At the PBE surface energies in the Wulff construction level, the PtAl2 (C1) structure at a richness in aluminum of 0.75 shows a share of the leading facets of 60.5 %.
At the PBE (five facets) level, RhAl (B2) at Al richness 0.35 shows a share of the leading facets of 93.9 %, a mean work function of 4.80 eV and a spread of the work function of 154 meV.